Calculated properties

| Formula | Symmetry | Case | Functional | Remark | Result | experimental value |
|---|---|---|---|---|---|---|
| NbW$_7$ | No. 65 | - | r2SCAN | - | V/N 16 Å³ per atom | - |
| Y$_2$ScAsN$_4$ | No. 25 | - | PET-OMat-S (machine-learned potential) | without LO-TO splitting | highest-frequency Γ mode without LO–TO splitting 522 cm-1 | - |
| Mg$_2$ZnO$_3$ | No. 164 | under uniaxial strain of -1% in the [0001] direction | PBEsol | - | average transverse strain 0.218 % | - |
| Nb$_2$PtNiSi$_2$ | No. 11 | - | SevenNet-l3i5 (machine-learned potential) | - | bulk elastic modulus 203 GPa | - |
| Ta$_5$Ti$_2$C$_6$Si | No. 160 | - | r2SCAN | - | theoretical density 11.13 g/cm3; average nearest-neighbor distance 2.225 Å; cell length a 3.136 Å; c lattice constant 57.83 Å; first-shell ⟨d⟩ at the Ti site 2.170 Å | - |
| Ta$_3$Nb$_4$VN$_8$ | No. 8 | under biaxial strain of +2.4% in the (001) plane | r2SCAN | - | longest Ta–neighbour distance in the first coordination sphere 2.267 Å; strain perpendicular to the (001) plane -0.981 % | - |
| 2H-AlP | - | - | PBEsol | - | Hill shear modulus 44.08 GPa; E$_{VRH}$ 113.1 GPa; elastic stiffness constant C$_{11}$ 152.1 GPa; elastic stiffness constant C$_{12}$ 61.23 GPa; elastic stiffness constant C$_{13}$ 45.92 GPa | - |
| LiAg$_2$ | No. 191 | - | PET-OMat-S (machine-learned potential) | - | lowest zone-center optical phonon frequency (negative if imaginary) -53.51 cm-1 | - |
| GaVC2 | P3m1 | - | LDA | - | average DOS within approximately ±0.2 eV of the Fermi level 0.276 states/eV per atom | - |
| Ge$_2$BiSb$_3$Te$_8$ | No. 6 | -2.4% (001) biaxial strain, out-of-plane dimension fixed | rev-vdW-DF2 | doubtful: the gap is so narrow that the bands may be crossed or inverted | calculated E$_g$ 0.0 eV | - |
| cubic LaAlO$_3$ | - | under uniaxial strain of -1.5% in the [110] direction | HSE06 | - | calculated smallest valence-to-conduction band gap at the same k-point 4.844 eV | unstrained LaAlO3 (perovskite, R-3c): band gap = 5.6 eV |
| SrCo$_5$In | No. 166 | - | PBE | - | enthalpy of formation 0.1 eV per atom | - |
| CaZnO$_2$ | No. 115 | - | SevenNet-0 (machine-learned potential) | without LO-TO splitting | highest-frequency Γ mode without LO–TO splitting 454 cm-1 | - |
| wurtzite CdS | P63mc | -0.75% biaxial strain in the (0001) plane | PBE | - | lowest zone-center optical phonon frequency (negative if imaginary) 42.56 cm-1 | - |
| HfPtS$_2$Se$_2$ | No. 10 | - | rev-vdW-DF2 | - | enthalpy of formation -1.0 eV per atom | - |
| BaCaTi$_2$O$_6$ | No. 99 | - | PBEsol | doubtful | CBM effective mass 0.59 mₑ | - |